AK13 predicts that Mg2SnSiN4 (Cm) (1 + 1 superlattice) has an electron effective mass m* of 0.34 mₑ.

DFT (PBEsol) predicts that Rh2PtTi2Al2 (R3m) (m/n superlattice, m = 1, n = 1) has an electron effective mass m* of 1.34 mₑ.

GLLB-SC predicts that Sn2ZnCdTe4 (P3m1) (1 + 1 superlattice) has an electron effective mass m* of 0.32 mₑ.

vdW-DF2 gives SrLiCuO2 (P-4m2) (m/n superlattice, m = 2, n = 2) an electron effective mass m* of 0.71 mₑ.

r2SCAN meta-GGA predicts that Mg2Zn2Cd2S4TeSe (Cm) (m/n superlattice, m = 1, n = 1) has an electron effective mass m* of 0.19 mₑ.

DFT (PBEsol) gives Ca2Sn4Se3S3 (P2/m) (m/n superlattice, m = 1, n = 1) (remark: doubtful: the gap is so narrow that the bands may be inverted) an electron effective mass m* of 0.16 mₑ.

r2SCAN+D3(BJ) gives Al2SeSCl2 (Pm) (remark: doubtful) an electron effective mass m* of 0.40 mₑ.

OFR2 gives Sc2VPO8 (I-4m2) (m/n superlattice, m = 1, n = 1) an electron effective mass m* of 1.58 mₑ.

HISS gives SrCaGe2O6 (P4/mmm) (m/n superlattice, m = 1, n = 1) an electron effective mass m* of 0.25 mₑ.

HSE06 hybrid DFT predicts that BaSrGaNbO6 (R-3m) (m/n superlattice, m = 2, n = 2) (remark: doubtful) has an electron effective mass m* of 1.30 mₑ.

PBEsol+U predicts that Gd2VAsO8 (Pmma) (m/n superlattice, m = 2, n = 2) (remark: doubtful) has an electron effective mass m* of 2.90 mₑ.

r2SCAN meta-GGA predicts that Rb2SrCaP2 (P-4m2) has an electron effective mass m* of 0.29 mₑ.

r2SCAN+D3(BJ) gives NbSeSH (R3m) (m/n superlattice, m = 1, n = 1) an electron effective mass m* of 0.69 mₑ.

r2SCAN meta-GGA predicts that AuInGeSe2S2 (P-4) (m/n superlattice, m = 2, n = 2) has an electron effective mass m* of 0.14 mₑ.

r2SCAN meta-GGA gives ZnSnAsP (I212121) (m/n superlattice, m = 1, n = 1) an electron effective mass m* of 0.06 mₑ.

DFT (PBEsol) predicts that Na2Cu2BrClI2 (P3m1) (m/n superlattice, m = 2, n = 2) has an electron effective mass m* of 0.24 mₑ.

DFT-LDA predicts that Cd2ZnHgS4 (Pc) (m/n superlattice, m = 2, n = 2) has an electron effective mass m* of 0.09 mₑ.

MS0 predicts that Ga2Bi2SeS (Cm) (m/n superlattice, m = 1, n = 1) has an electron effective mass m* of 0.27 mₑ.

r2SCAN+rVV10 predicts that MgMnW2O8 (P2) (1 + 1 superlattice) (remark: not the ground state) has an electron effective mass m* of 1.86 mₑ.

DFT (PBEsol) gives ReAlSi (P4/nmm) (remark: doubtful) an electron effective mass m* of 0.49 mₑ.

DFT (PBEsol) gives RbCsKCu3P2 (R-3m) (m/n superlattice, m = 2, n = 2) an electron effective mass m* of 0.43 mₑ.

vdW-DF2 predicts that FrCsPtH2 (P4/nmm) (m/n superlattice, m = 4, n = 4) has an electron effective mass m* of 0.41 mₑ.

HSE06 hybrid DFT gives tin monoxide (Pmn21) an electron effective mass m* of 0.33 mₑ.

DFT (PBEsol) predicts that Fe4Ti2SiGe (P4/mmm) (m/n superlattice, m = 1, n = 1) (remark: doubtful: the gap is so narrow that the bands may be inverted) has an electron effective mass m* of 0.92 mₑ.